Simulation summary

Crystal	Symmetry	Method	Result
Ti5GeSi2	I4/mcm, tetragonal	r²SCAN	crystallographic density Dx 4.91 g/cm3; E_compound − E_competing phases 31 meV per atom; cohesion energy 5.33 eV atom⁻¹; electronic density of states at the Fermi level N(EF) 0.67 per eV per atom
Ti5In2	C2/m, monoclinic	r²SCAN	volume 18.5 A^3/atom